- Ni_1 on Cu(100): GGA-PBEsol (remark: the same calculation in r2SCAN+rVV10 missed its lab check on metal adatoms) E_b of the adatom relative to the free atom (negative = bound) -4.091 eV
- surface decomposition of CH2OH* to HCHO* + H* on the Si termination of CoSi2(111): rev-vdW-DF2 O–H distance in the transition state, breaking bond 1.31 angstrom, absolute value of the transition-state imaginary frequency, frozen slab 1343 cm⁻¹, total net Bader charge of the adsorbed species in the TS geometry -0.74 e, ZPE correction to the forward barrier -0.19 eV
- amorphous InGaZnO_x (In/Ga/Zn molar ratio 2/2/1), In atom (bonded to 6 O at 2.08 to 2.28 Å), non-defective cell, melt-quench realization 7: HSE06 on r²SCAN geometries (remark: such values missed their lab check, which had only other elements; a learned potential made the glass) ¹¹⁵In NQCC (C_Q) -217 MHz
- m-HfO2(001) surface hydroxylated with 7.6 bridge-bonded OH per nm², reaction O-H* + HfCl4 → O-HfCl3* + HCl (first ligand exchange), in-plane supercell area 1.06 nm²: r²SCAN+rVV10 zero-point energy correction to the adsorption energy before reaction 0.03 eV, ZPE contribution to the overall reaction energy, with reactants and products both at infinite separation -0.10 eV
- amorphous SiO2 with 4.1 OH per nm², FC6H4NH2 adsorbed, 1.45 nm² cell, gas at 10 Pa: transition-state theory on rev-vdW-DF2//r²SCAN+rVV10 (remark: not checked against measurements; one patch of a glass that a learned potential made; the slab has a lower form) log10 of the equilibrium fractional coverage of the molecular (non-dissociated) precursor state at 250 °C, ignoring its reactions -4.6
- amorphous Al2O3 with 7.2 OH per nm², reaction O-H* + MoCl5 → O-MoCl4* + HCl at a full inhibitor layer of butyltrihydroxysilane (bound by Si(nBu)(OH)3 + OH* → SiC4H11O3* + H2O; 3.6 per nm²), less one molecule per cell,, 1.11 nm² cell, gas at 10 Pa: transition-state theory on HSE06-D3(BJ)//r²SCAN+rVV10 (remark: not checked against measurements; a product has no bond to the surface, and might desorb; an unconfirmed saddle; one patch of a glass that a learned potential made; the reference layer relaxed to a lower form; the slab has a lower form; with estimated vibrations) log10(k_rev/s⁻¹) at 400 °C 10.8
- gas-phase electron-impact dissociative ionization InO(OH) + e⁻ → OH⁺ + InO + 2e⁻: ωB97M-V//ωB97X-D3(BJ) (remark: not checked against measurements) reaction threshold energy from thermochemistry at 0 K 15.84 eV
- surface reaction MoCl4(ads) → MoCl3(ads) + Cl(ads) on the Mo/N-terminated (001) plane of β-Mo2N: r²SCAN+rVV10//rev-vdW-DF2 (remark: the same calculation in rev-vdW-DF2 missed its lab check; it probably has a faster way to split) E_TS relative to the gas-phase reactant -5.56 eV
- W(110) with adsorbed CH3C(CH2)CH3: detailed balance with unit sticking on optB88-vdW//rev-vdW-DF2 (remark: the same calculation in rev-vdW-DF2 missed its lab check on binding energies) base-10 logarithm of the desorption rate constant in s⁻¹ at 200 °C 0.7, base-10 logarithm of the desorption rate constant in s⁻¹ at 300 °C 3.7, base-10 logarithm of the desorption rate constant in s⁻¹ at 400 °C 5.8
- Ru-site Cl at the commensurate RuAl(110)/TiN(111) heterointerface, Ti-terminated on the TiN side, areal solute density 1/1.64 nm⁻², commensurate 13:21 surface cells, θ = 11.3°, ε(TiN) = 1.7%, -1.2%: r²SCAN (remark: not checked against measurements; an idealized interface, with no sites tried inside the TiN) ΔE_seg for the lowest-energy segregation site, bulk RuAl substitutional reference (negative = attractive) -1.30 eV
- amorphous InGaZnO4 of low density (4.75 g/cm³), O atom (bonded to 1 In, 2 Ga and 1 Zn at 1.89 to 2.27 Å), defect-free, quenched sample 3: HSE06 on r²SCAN geometries (remark: such values missed their lab check; a learned potential made the glass) ¹⁷O QCC (C_Q) -3.38 MHz
- surface reaction CCCC_ads → CCC_ads + C_ads at the Al/Co-terminated (110) surface of CoAl: harmonic transition-state theory on rev-vdW-DF2 (remark: this method missed its lab check on barriers; the program warned about an electronic state) log10 of the site-normalized backward rate constant in s⁻¹ at unit coverages, 300 °C 0.5
- the reaction Co(Cp)* → Co* + (Cp)* on Co(0001): optB88-vdW//rev-vdW-DF2 (remark: this method puts whole depositions too far uphill) reaction energy with each species adsorbed separately 0.24 eV
- gas-phase dissociative ionization e⁻ + MoCl4(OEt) → MoCl4 + OEt⁺ (rearranged) + 2 e⁻: ωB97M-V//ωB97X-D3(BJ) (remark: not checked against measurements) reaction threshold energy from thermochemistry at 0 K 8.44 eV
- P21/m AuAl(010) under a thin melt-quenched TiN layer, layer of 44 atoms per nm², mean of 2 samples, 160 Å² surface cell, cell with β = 92°: PBEsol + Boltzmann transport (remark: the same calculation in r2SCAN missed its lab check on pure metals; a learned potential made the layer; so thin a layer can crystallize, which makes the result depend on the cell; a wider cell would probably scatter more) 1 − p, with p the Fuchs specularity parameter (0 for specular reflection) 0.683, dρ/d(1/t) per surface in the thick-film limit, averaged over transport directions 13.71 μΩ cm nm, resistivity increase due to surface scattering times film thickness, per surface, for thick films carrying current along [100] 17.05 μΩ cm nm, added resistivity times thickness per surface of a thick film (current perpendicular to [100]) 10.36 μΩ cm nm
- tetragonal rutile stannic oxide, W at the Sn position, charge state +2: PBEsol (partly with r²SCAN force constants) + T-matrix (remark: not checked against measurements; the defect's scattering is probably a little low; a weak resonance can come from the cell's size; the change in the bonds probably reaches beyond the atoms calculated) phonon-scattering resonance frequency f_res 2.1 THz
- crystalline silicon (Fd-3m) with 2.3×10²⁰ cm⁻³ of gallium impurities occupying 0.463% of the lattice sites, neutral dopants in a periodic supercell, undoped r2SCAN lattice parameters, without SOC: r²SCAN (remark: the same calculation in HSE06 missed its lab check) hole optical effective mass 0.342 mₑ, bare plasma frequency ω_p 0.961 eV
- amorphous oxide of In and Ga in the atomic ratio 3:1, O atom (bonded to 4 In; 3.16 Å from the defect) at interstitial H (charge -1; as H on metal; nearest metals In at 1.8 Å, In at 1.9 Å, Ga at 2.8 Å, Ga at 3.2 Å and In at 3.5 Å): HSE06 on r²SCAN geometries (remark: such values missed their lab check; a learned potential made the glass; usually not the lowest form at this charge) ¹⁷O QCC (C_Q) 3.28 MHz
- gaseous LaF, name: lanthanum monofluoride: r²SCAN-D4//ωB97X-D3(BJ) first adiabatic ionization energy 5.57 eV
- β-silicon nitride, Si–H complex (Si_N–H_i), charge +1, spin 1/2, on the N site with 3 Si at a mean 1.74 Å, about Cs symmetry, nucleus: H with 1 Si at 1.47 Å, part of the defect, 1.47 Å from the atom with the most spin: HSE (remark: this charge is never the stable one) ¹H HFC A_xx (principal value of smallest magnitude) -7.19 MHz, ¹H hyperfine parameter A_2 (principal values ordered by magnitude) -16.3 MHz, strongest principal component of the ¹H hyperfine interaction -20.8 MHz
- gas-phase reaction Hf(NHEt)(NMe2)3 → Hf(NH2)(NMe2)3 + C2H4: ωB97M-V//PBE0-D3(BJ) (remark: not checked against measurements) one-step enthalpic barrier at 298 K 275.2 kJ/mol, one-step activation free energy at 298 K and 1 bar 277 kJ/mol, one-step activation free energy at 500 K and 1 bar 278 kJ/mol, one-step activation free energy at 700 K and 1 bar 278 kJ/mol
- Mo(110) slab with a p(2×1) array of O adatoms in threefold-coordinated hollows (½ monolayer), Ga atom (bonded to 3 C, and to O of the surface) of intact adsorbed GaMe3, surface concentration Γ = 0.89 nm⁻²: PBEsol ΔSCF on r²SCAN+rVV10 geometries (remark: not checked against measurements; at best metastable, as a reacted form is lower) core-level Ga 2p3/2 binding-energy shift (relative to Ga bonded to 3 C in gaseous GaMe3, after adding the adsorbate-free surface's work function) -1.46 eV
- the gas-phase dissociative ionization e⁻ + Cu(OH)(dmap) → Cu(OH)⁺ + dmap + 2 e⁻, dmap: 1-dimethylamino-2-propoxo: PBE0-D3(BJ)//ωB97X-D3(BJ) (remark: not checked against measurements) reaction threshold energy from thermochemistry at 0 K 12.37 eV
- surface reaction COH_ads → OH_ads + C_ads at the Al/Sc-terminated (111) surface of Al3Sc: harmonic transition-state theory on rev-vdW-DF2 (remark: this method missed its lab check on barriers; no saddle, as the path falls straight to the products) log10 of the forward rate coefficient in s⁻¹ at 200 °C 8.5, log10 of the forward rate coefficient in s⁻¹ at 300 °C 9.3, log10 of the forward rate coefficient in s⁻¹ at 400 °C 9.9
- HfZrO4 (HZO) (Pc), Zn at the Hf position, polar orthorhombic phase, Hf and Zr in alternate (001) planes, charge -2, atom: Zr with 7 O at 1.98 to 2.27 Å, 3.5 Å from the defect: r²SCAN ground-state partial charge on zirconium from Bader analysis 2.65 e, shift in the QTAIM atomic charge of Zr from its value in the defect-free crystal -0.03 e
- Ge(001)-2×1, otherwise covered with H, at −3.0% in-plane strain, reaction Cl* + H* → HCl(g) (recombinative desorption) with one atom from each of two neighbouring top atoms that aren't dimerised (GeH-Cl and GeH-H), in-plane supercell area 2.41 nm²: r²SCAN+rVV10 (remark: this method missed its lab check on barriers; a lower path may exist) reaction barrier 1.90 eV, reverse reaction barrier relative to the adsorbed product state 1.54 eV
- 5-layer stack of WSe2 in AbA BcB CbC BcB CbC stacking, stacking written from the bottom layer up, anion sites capitalized: HSE06 on r²SCAN+rVV10 geometries (remark: not checked against measurements) VBM at Γ relative to the vacuum level above -5.247 eV, VBM weight on layer 1 from the bottom 4 %, VBM weight on layer 2 from the bottom 24 %, VBM weight on layer 3 from the bottom 38 %, VBM weight on layer 4 from the bottom 27 %, VBM weight on layer 5 from the bottom 6 %
- gaseous InH⁺, doublet, cation of: indium monohydride: ωB97X-D3(BJ) zero-point vibrational energy (ZPVE) 0.076 eV, harmonic vibrational frequency 1226 cm⁻¹
- gas-phase dissociation SiBr(OMe)3⁻ → SiBr(OMe)2⁻ + OCH3: ωB97M-V//ωB97X-D3(BJ) (remark: not checked against measurements; the ion is at best metastable) dissociation energy at 0 K 2.38 eV
- dissociation of adsorbed TaNI into adsorbed TaI and adsorbed N on the N-terminated (10-11) surface of ε-TaN: optB88-vdW//rev-vdW-DF2 (remark: this method puts whole depositions too far uphill) reaction energy with each species adsorbed separately 0.91 eV
- the gas-phase dissociative ionization e⁻ + SiH2(OH2) → SiH(OH2)⁺ + H + 2 e⁻: ωB97M-V//ωB97X-D3(BJ) (remark: not checked against measurements) reaction threshold energy from thermochemistry at 0 K 9.55 eV
- Si-Si bond cleavage by aqueous HF2⁻ at SiH2-SiH2 in the SiH2(SiH2)3 ring cluster model of amorphous silicon, 3 added explicit waters, c(etchant) = 1 mol/L, along the associative path: r²SCAN-D4/SMD//B3LYP-D4 (remark: this method missed its lab check) maximum Gibbs energy rise from the reactants or any minimum to a later transition state at 25 °C 58.2 kJ/mol, log10 of the per-bond transition state theory rate in s⁻¹ at 25 °C in 1 M etchant 2.6